First-principles data

monoclinic Sc3Te2Se2 (C2/m, #12) by r2SCAN+rVV10 → width of the hyperbolic region 0.00 eV, mean imaginary part of the interband dielectric function from 800 to 2500 nm 3.1
tetragonal LaSe2 (P4/nmm, #129) by r2SCAN+rVV10 → width of the hyperbolic region 1.65 eV, mean imaginary part of the interband dielectric function from 800 to 2500 nm 0.59
ZnGa4Sn (C2/m) by DFT (r2SCAN) → width of the hyperbolic region 0.00 eV, mean imaginary part of the interband dielectric function from 800 to 2500 nm 110
trigonal Sc3Pd4Al2 (P-3m1, #164) by DFT (r2SCAN) → width of the hyperbolic region 0.00 eV, mean imaginary part of the interband dielectric function from 800 to 2500 nm 48
La2Cu7Al12 (P-3) by DFT (r2SCAN) → width of the hyperbolic region 0.00 eV, mean imaginary part of the interband dielectric function from 800 to 2500 nm 51
monoclinic Sc5SeS5 (C2/m, #12) by DFT (r2SCAN) → width of the hyperbolic region 0.00 eV, mean imaginary part of the interband dielectric function from 800 to 2500 nm 11
orthorhombic Ti4AuIn (Cmmm, #65) by DFT (r2SCAN) → width of the hyperbolic region 0.00 eV, mean imaginary part of the interband dielectric function from 800 to 2500 nm 41
tetragonal Sr2Mg (P4/mmm, #123) by DFT (r2SCAN) → width of the hyperbolic region 0.00 eV, mean imaginary part of the interband dielectric function from 800 to 2500 nm 22
orthorhombic Ca4RhCu3 (Pmm2, #25) by DFT (r2SCAN) → width of the hyperbolic region 0.00 eV, mean imaginary part of the interband dielectric function from 800 to 2500 nm 29
monoclinic Rh4Sn3Bi (Pm, #6) by DFT (r2SCAN) → width of the hyperbolic region 0.00 eV, mean imaginary part of the interband dielectric function from 800 to 2500 nm 25
tetragonal Ca2AgGa7 (P4mm, #99) by DFT (r2SCAN) → width of the hyperbolic region 0.51 eV, mean imaginary part of the interband dielectric function from 800 to 2500 nm 22
Ir2PdAl3 (P4/mmm) by DFT (r2SCAN) → width of the hyperbolic region 0.00 eV, mean imaginary part of the interband dielectric function from 800 to 2500 nm 26
hexagonal Mo4GaSiC2 (P-6m2, #187) by DFT (r2SCAN) → width of the hyperbolic region 0.00 eV, mean imaginary part of the interband dielectric function from 800 to 2500 nm 33
hexagonal La5Mg (P-62m, #189) by DFT (r2SCAN) → width of the hyperbolic region 0.00 eV, mean imaginary part of the interband dielectric function from 800 to 2500 nm 62
monoclinic BaMg11Au (C2/m, #12) by DFT (r2SCAN) → width of the hyperbolic region 0.00 eV, mean imaginary part of the interband dielectric function from 800 to 2500 nm 59
In5Ga4 (C2/m) by DFT (r2SCAN) → width of the hyperbolic region 0.00 eV, mean imaginary part of the interband dielectric function from 800 to 2500 nm 99
rhombohedral La8As3SeS4 (R-3m, #166) by r2SCAN+rVV10 → width of the hyperbolic region 0.00 eV, mean imaginary part of the interband dielectric function from 800 to 2500 nm 3.0
hexagonal Fe2Ga (P63/mmc, #194) by DFT (r2SCAN) → width of the hyperbolic region 0.00 eV, mean imaginary part of the interband dielectric function from 800 to 2500 nm 24
orthorhombic LaCu3Si (Cmcm, #63) by DFT (r2SCAN) → width of the hyperbolic region 0.00 eV, mean imaginary part of the interband dielectric function from 800 to 2500 nm 41
orthorhombic La2RhAgZn4 (Amm2, #38) by DFT (r2SCAN) → width of the hyperbolic region 0.00 eV, mean imaginary part of the interband dielectric function from 800 to 2500 nm 38
orthorhombic Y6Zn2Sb (Immm, #71) by DFT (r2SCAN) → width of the hyperbolic region 0.00 eV, mean imaginary part of the interband dielectric function from 800 to 2500 nm 37
Y3Pd3Ga (C2/m) by DFT (r2SCAN) → width of the hyperbolic region 0.00 eV, mean imaginary part of the interband dielectric function from 800 to 2500 nm 38
orthorhombic Mg2In2Sn3 (Cmmm, #65) by DFT (r2SCAN) → width of the hyperbolic region 0.00 eV, mean imaginary part of the interband dielectric function from 800 to 2500 nm 77
tetragonal MgZr2Au2 (P4/mbm, #127) by DFT (r2SCAN) → width of the hyperbolic region 0.00 eV, mean imaginary part of the interband dielectric function from 800 to 2500 nm 39